Calculated properties

Task: estimate the r²SCAN ΔSCF on r²SCAN+rVV10 geometries result for a C atom (in C2H6Al; bonded to 3 H and Al; C-Al 1.95 Å) of the adsorbed product of the step AlMe3 → AlMe2* + Me* on bare InAs(110) (coverage 0.64 per nm²) (remark: not checked against measurements; the product may have lower forms).
Answer: C 1s CLS (reference: C bonded to 3 H and Al in TMAl gas) -1.28 eV, initial-state component of the C 1s chemical shift with respect to C with one Al and 3 H neighbours in trimethylaluminium vapour 0.38 eV and screening (final-state) component of the C 1s XPS shift relative to C bonded to 3 H and Al in free Al(CH3)3 molecules -1.66 eV

Q: What does r²SCAN on r²SCAN+rVV10 geometries give for a surface Ta atom (bonded to 10 Ta, and to Cl and Hf of the adsorbate; level with the adsorbate-free surface's top heavy atom; one of 2 alike) beside the adsorbed product of the step HfCl4 → HfCl3* + Cl* on pristine Ta(110) (adsorption density 0.81 nm⁻²) (remark: the product may have lower forms)?
A: The ground-state QTAIM charge of Ta is -0.02 e and the final-state Bader charge of Ta, including the core-hole charge is -0.77 e.

Task: estimate the HSE06-D3(BJ)//r²SCAN+rVV10 with a ωB97M-V cluster correction result for the etch step (*Ge)2Ge(OH)2 + H2O(g) → (*Ge)Ge(OH)3 + *GeH (H2O breaking the Ge-Ge back bond; once the site has reacted with 1 H2O) on hydrogen-passivated Ge(100)-2×1 surface with one hydrogen atom on each dimer atom (computational cell spanning 1.28 nm² in the surface plane) (remark: not checked against measurements).
Answer: binding energy of the reactant to the surface (negative if bound) -0.46 eV and reaction energy from separated reactants to product 0.16 eV

Q: What does r²SCAN+rVV10//rev-vdW-DF2 give for SiH2CH3 coadsorbed with a pre-existing C6H6 adlayer (1.7 per nm²) on Si-terminated C54-TiSi2(111) (1.82 nm² of surface per periodic cell) (remark: the same calculation in rev-vdW-DF2 missed its lab check on clean surfaces; the clean surface's cell may differ in width)?
A: The ΔE_ads relative to the clean surface (positive = weaker adsorption) is -0.02 eV.

Task: estimate the r²SCAN molecular dynamics result for one impact of a neutral 50 eV Ar atom on β-Si3N4(0001) with 6.0 NH2 and 6.0 NH per nm², after 4.0 exchanges per nm² of NH2 for F (incident along the normal, aimed at a point 0.1 Å from the highest Si atom, on a line that passes 0.54 Å from H 0.8 Å above the top and 0.95 Å from N at the top, slab at 0 K) (remark: not checked against measurements; one trajectory, not a mean).
Answer: angle through which the reflected Ar projectile is deflected from its original direction 149 degrees

Q: What does rev-vdW-DF2 give for the band of the antisymmetric Al-O stretch of OH bonded to two Al (one mode per cell) at the reacting site after the step Ru(chd)(CO)3 → Ru(chd)(CO)2* + CO (chd = 1,3-cyclohexadiene) on α-Al2O3(0001) (hydroxylated, bridging OH: 15.3 nm⁻²) (cell covering 1.4 square nanometres) (remark: not checked against measurements; the product may have lower forms; less sure, as it couples to atoms that were held)?
A: The integrated IR absorption intensity per cell, polarised along the surface normal is 12 km/mol.

Task: estimate the rev-vdW-DF2//r²SCAN+rVV10 result for the reaction Ga* + CH3CN(g) → Ga(CH3CN)* at a top Ga atom (originally bonded to 5 F) on GaF3(01-12) slab at its fivefold-coordinated site (simulation cell with a 2.01 nm² cross-section parallel to the surface) (remark: not checked against measurements).
Answer: energy change on ligand uptake -1.65 eV

Q: What does HSE06 give for Cr on Al's site in wurtzite AlN in P63mc (charge +1, spin 1, about C3v symmetry, nucleus: Cr with 4 N at 1.86 to 1.89 Å, part of the defect and with the most spin) (remark: transition-metal guests' couplings missed their lab check; the orbital term is left out, and may be large)?
A: The A_iso(⁵³Cr) is 19.6 MHz and the anisotropic hyperfine constant b of ⁵³Cr (A∥ = a + 2b) is -2.53 MHz.

Q: What does harmonic transition-state theory on r²SCAN+rVV10//rev-vdW-DF2 give for the elementary step MoOCl4* → MoCl4* + O* on CO-covered Mo(110) with 5.3 preadsorbed CO per nm² (1.12 nm² of surface per periodic cell) (remark: the same calculation in rev-vdW-DF2 missed its lab check on clean surfaces' barriers; the saddle has no imaginary mode on a rigid slab; the layer rearranges into a higher form than its reference, and a lower one may exist; any barrier to entering the layer is left out; may be too fast, as any rise to the separated fragments isn't counted; further bonds break past the saddle)?
A: The log10(sr) at 300 °C, with sr the reactive sticking coefficient without blocking by the layer is 0.0.

Q: What does optB88-vdW//rev-vdW-DF2 give for the SiH2I–I bond-breaking step SiH2I2* → SiH2I* + I* on Si-terminated CoSi2(111) with 1.8 PF3 nm⁻² preadsorbed (1.12 nm² of surface per periodic cell) (remark: the same calculation in rev-vdW-DF2 missed its lab check on clean surfaces' barriers)?
A: The barrier height from the adsorbed reactant to the transition state is 0.65 eV, the Ea,rev (from separately adsorbed products) is 1.54 eV and the transition-state destabilization relative to the clean surface, both energies referenced to the gas (positive = less stable) is 0.02 eV.

Q: What does r²SCAN-D4//rev-vdW-DF2 give for Ru(GeCl3)2(CO)4(cr) (2 formula units per primitive cell of the P21/c molecular crystal) (remark: the same calculation in rev-vdW-DF2 missed its lab check on differences between like compounds)?
A: The static sublimation energy without vibrational contributions is 108.8 kJ/mol, the heat of sublimation at 298 K is 103.0 kJ/mol and the change in D4 dispersion energy on sublimation (static, gas minus crystal) is 65.9 kJ/mol.

Task: estimate the r²SCAN+rVV10 with HSE06 band edges result for a Re substitutional on Bi (Re_Bi) in rhombohedral Bi2Se3 (remark: a further charge may be stable; this method missed its lab check).
Answer: lowest stable charge state 0.00 e

Task: estimate the r²SCAN+rVV10 result for a free-standing (101) slab of polar orthorhombic (Pca21) Hf0.5Zr0.5O2 with 4 cation layers ([001] polar axis, Hf and Zr on alternating atomic planes, pristine surfaces) (remark: not checked against measurements; it may have no barrier to the lower form; only metastable).
Answer: vacuum level difference between the polar faces (positive minus negative) -0.95 eV

Task: estimate the RPBE on r²SCAN geometries result for an Zn atom inserted into amorphous Ru50Zr50 (initial guess: largest voids, structure relaxed, mean across sites) (remark: not checked against measurements; a learned potential made the glass).
Answer: solution energy with respect to elemental bulk Zn -0.06 eV and E_sol(TS) of the lowest-barrier hop, ref. bulk Zn 0.71 eV

Task: estimate the HSE06 ΔSCF result for an added O atom (bonded to 1 O at 1.46 Å and 3 Al at 2.05 to 2.12 Å; 2.9 Å into the amorphous Al2O3 from the interface) at interstitial O (charge 0; 2.9 Å into the amorphous Al2O3 from the interface) in a stack of a-Al2O3/a-InGa3Zn2O8 stack (remark: atoms' shifts narrowly missed their lab check; one small model of the interface; includes a wider rearrangement of the stack).
Answer: EB − ⟨EB⟩ for O 1s (average taken inside the amorphous Al2O3 without the defect) 1.63 eV

Q: What does r²SCAN+rVV10 give for the band of the O-H stretch of weakly hydrogen-bonded OH bonded to Si (the higher in wavenumber of 2 such; 2 modes per cell) at the reacting site before the step O-H* + HfCp2Me2 → O-Hf(C5H5)2Me* + CH4 on α-cristobalite SiO2(101) with 4.9 single silanols per nm² (1.6 nm² cell) (remark: such values missed their lab check in r2SCAN+rVV10; rough for a hydrogen-bonded group)?
A: The 0→1 transition wavenumber (Morse oscillator estimate) is 3582 cm^-1.

Q: What does r²SCAN ΔSCF on r²SCAN+rVV10 geometries give for a C atom (in C10H31N5Ta; bonded to 3 H and N; one of 10 alike) of reacted Ta(NMe2)5 (turned into C10H31N5Ta (with H from the slab, on Ga and O)) on amorphous InGaZnO4 with 6.9 OH groups/nm² (adsorption density 0.86 nm⁻²) (remark: not checked against measurements; one small patch, and a learned potential made the glass; the surface is metastable, as it has a lower form; other products may be lower)?
A: The C 1s CLS relative to the C bound to 3 H and N in gas-phase PDMAT is -0.04 eV.

Task: estimate the r²SCAN+rVV10 on rescaled r²SCAN geometries result for an interstitial P atom (P_i) in Ta2N in P-31m, #162 (ground-state site, P displaces host N from its site, 6-fold Ta coordination, ejected N off the lattice, P supplied by PH3, H2 released) (remark: not checked against measurements; the lowest interstitial has a host atom off its site, which may take a high barrier to reach; in the undisturbed crystal it would dissolve less, bind to vacancies more strongly and perhaps move faster).
Answer: solution energy E_sol excluding zero-point energy 2.18 eV and solution energy including r2SCAN zero-point energy 2.03 eV

Task: estimate the HSE06 on r²SCAN geometries result for an O atom (bonded to 1 In and 2 Ga at 1.87 to 2.18 Å) in amorphous oxide of In and Ga in the atomic ratio 2:1 (melt-quench model no. 6, without defects) (remark: such values missed their lab check; a learned potential made the glass).
Answer: ¹⁷O QCC (C_Q) 6.15 MHz

Task: estimate the r2SCAN result for extra In atom at an interstitial site near the amorphous HfO2/amorphous In3GaZn2O8 interface (5.3 Å into the amorphous HfO2 from interface 1, bonded to 6 O at charge +3, bonded to 1 Hf + 4 O at charge +1) (remark: one site in one model; one charge is only metastable; includes a wider rearrangement of the stack; the defect moves or rebonds away from this site; not converged with the cell's size; the same calculation in HSE06 missed its lab check).
Answer: E(+2/+1) − EV, with EV of amorphous In3GaZn2O8 1.25 eV

Task: estimate the TASK result for a Ge vacancy near the interface of SiO2 on Si0.75Ge0.25(110) strained to Si (2.9 Å into the Si0.75Ge0.25 from interface 1, at a site bonded to 1 Ge + 3 Si) (remark: one site in one model; not converged with the cell's size; the same calculation in HSE06 missed its lab check).
Answer: Fermi level position above the Si0.75Ge0.25 VBM where the stable charge state changes between 0 and -1 0.38 eV

Q: What does transition-state theory on RPBE//r²SCAN+rVV10 give for the ligand transfer O* + SOF2 → O-SOF* + F*, which hands F to a top In atom (originally bonded to 5 O) on clean In2O3(111) slab with the bixbyite structure (simulation cell with a 1.78 nm² cross-section parallel to the surface) (remark: not checked against measurements; a higher saddle may lie on the way)?
A: The log10 of the rate per empty site in s⁻¹ for gas-phase reactant at 1 Torr crossing the barrier at 150 °C is -11.3, the log10 of the rate per empty site in s⁻¹ for gas-phase reactant at 1 Torr crossing the barrier at 250 °C is -9.0 and the log10 of the rate per empty site in s⁻¹ for gas-phase reactant at 1 Torr crossing the barrier at 350 °C is -7.4.

Task: estimate the ωB97X-D3(BJ) result for the first-order saddle point on the gas-phase protolysis pathway from InH2F + H2 to InH3 + HF (singlet pathway).
Answer: absolute value of the imaginary frequency 1002 cm^-1, additional inter-reactant In–H bond distance 2.04 Å, Mayer bond order of the extra indium–hydrogen bond connecting the two reactant fragments 0.15 and Hirshfeld fragment charge (first reactant) 0.02 e

Task: estimate the result of a mean-field microkinetic model on optB88-vdW//rev-vdW-DF2 (worse than guessing on published processes) for thermally driven ALD of rhodium on Rh(100) with [Rh(η5-C5H5)(η2-C2H4)2] in the first half-cycle and O3 in the second (doses: 10 Pa for 2 s then 100 Pa for 10 s, with 5 s purges) (remark: this model missed its lab check; the precursor already loosens a ligand as it lands; the model has no sink for the precursor's carbon, so any that stays limits growth; saturation is unsure, as dense layers rebuild the surface).
Answer: lowest deposition temperature within the ALD window, scanned from 50 to 400 °C 150 °C